DFT results

In5GaP6 (P31m) by PBEsol => formation enthalpy -0.2 eV per atom